Calculated properties

Q: What does harmonic transition-state theory on optB88-vdW//rev-vdW-DF2 give for the dissociation of adsorbed H2O into adsorbed OH and H on CO-precovered Mo(321) (9.0 CO per nm²) (1.11 nm² surface supercell) (remark: the same calculation in rev-vdW-DF2 missed its lab check on clean surfaces' barriers; the layer has a lower arrangement that the search missed; the layer rearranges into a higher form than its reference, and a lower one may exist; the search may have missed a lower arrangement of the layer; any barrier to entering the layer is left out)?
A: The log10 of the reactive sticking probability at 300 °C, assuming no blocking by the layer is -1.2.

Q: What does RPBE on r2SCAN geometries give for a zirconium-for-aluminum substitution in OsAl (Pm-3m) (remark: not checked against measurements)?
A: The solution energy of Zr relative to bulk Zr and bulk Al is -0.12 eV.

Q: What does r2SCAN-D4//ωB97X-D3(BJ) give for the post-abstraction complex for Hf(CH3O)4 + NH2 → Hf(CH3O)3(HCHO) + NH3 (gas phase) (doublet state) (remark: not checked against measurements)?
A: The relative enthalpy at 298 K (vs. separated reactants) is -126.3 kJ mol⁻¹.

Task: estimate the DD-r2SCAN result for an iron-for-titanium substitution in rutile (TiO2) (total spin moment of 5 μB in the -1 charge state and 4 μB in the -2 charge state) (remark: depends on the cell's size; such values missed their lab check).
Answer: Franck–Condon energy EFC in final charge state -1, from the ground-state geometry of initial charge state -2 0.83 eV, Huang–Rhys factor S for relaxation in charge state -1 from the geometry of charge state -2 20, effective mode energy in charge state -1, one-dimensional -1/-2 configuration coordinate 33 meV and effective mode energy in charge state -2, one-dimensional -1/-2 configuration coordinate 30 meV